Calculated properties

Within r²SCAN, nickel monosulfide (NiS) [P4_2/mnm] is found to have an absorption of a small sphere in water (400 to 700 nm) of 33 μm²/μm³ and an absorption of a small sphere in water (700 to 1350 nm) of 4.6 μm²/μm³.

Within r²SCAN, AgCoSe2 [P21/m] is found to have an absorption of a small sphere in water (400 to 700 nm) of 12 μm²/μm³ and an absorption of a small sphere in water (700 to 1350 nm) of 2.6 μm²/μm³.

Sr2NiZn3Ge4 [P-4m2] was studied in r²SCAN, where its absorption of a small sphere in water (400 to 700 nm) equals 19 μm²/μm³ and its absorption of a small sphere in water (700 to 1350 nm) equals 6.5 μm²/μm³.

Within r²SCAN, ScHfNiPt [F-43m] is found to have an absorption of a small sphere in water (400 to 700 nm) of 22 μm²/μm³ and an absorption of a small sphere in water (700 to 1350 nm) of 9.0 μm²/μm³.